Simulation summary

compound, space group, functional, remark, excess enthalpy over a mechanical mixture of Pmn21 GaAlAs2 and Pmn21 GaAlP2 [meV atom⁻¹]
AlGaAsP, "Pm, no. 6", PBEsol+D3, doubtful: it includes the strain energy of another functional's geometry, 10.32
Ga2Al2As3P, Pm, PBEsol+D3, doubtful: it includes the strain energy of another functional's geometry, 2.110